First-principles data

DFT (r2SCAN) run on MnFe2Ru (I4/mmm) finished: mean Mn Bader volume = 10.9 Å³, mean Fe Bader volume = 11.6 Å³, mean Ru Bader volume = 17.0 Å³
r2SCAN+rVV10 run on Y8Sn3Te4S (R-3m) finished: theoretical E_g = 0.00 eV